NbB2 (niobium diboride) [P6/mmm], Cl bound to the Nb vacancy | PBEsol on rescaled r2SCAN geometries (remark: not checked against measurements; the real crystal is probably full of vacancies, unlike this ideal one; the small cell strains the interstitial, raising its energy) | log10 of the vacancy concentration per host atom required to trap 50% of the Cl at 100 °C -75.8 | log10 of the vacancy concentration per host atom required to trap 50% of the Cl at 400 °C -42.6 | log10 of the vacancy concentration per host atom required to trap 50% of the Cl at 800 °C -27.2